## Pca2_1 ZrO₂:Ca with 3.12% Ca on the cation sublattice and 1.56% compensating plus 3.12% uncompensated V_O on the O sublattice, cell and ions relaxed to zero stress, single Zr₃₁CaO₆₁ SQS cell
r2SCAN+rVV10 results
average Z*_Born(Ca): 2.74 e
average Z*_Born(Zr): 5.24 e
average Z*_Born(O): -2.71 e

## charge-compensated Ca-doped tetragonal HfO₂ (P42/nmc) with Ca on 6.25% of cation sites and vacancies on 3.12% of O sites, Hf₃₀Ca₂O₆₂ SQS supercell, one configuration, matched to the polar phase's (001) plane at 0% biaxial strain, own lowest-energy orientation
r2SCAN+rVV10 results
remark: the tetragonal cell is distorted, and is tetragonal only on average
average Z*_Born(Ca): 2.53 e
average Z*_Born(Hf): 5.17 e
average Z*_Born(O): -2.58 e

## polar orthorhombic (Pca21) Hf0.5Zr0.5O2 with Ca on 3.12% of the cation sites and compensating vacancies on 1.56% of the O sites, (001) film at +3% biaxial strain, one quasi-random Zr16Hf15CaO63 cell
r2SCAN+rVV10 results
average Z*_Born(Ca): 2.52 e
average Z*_Born(Hf): 5.22 e
average Z*_Born(Zr): 5.29 e
average Z*_Born(O): -2.63 e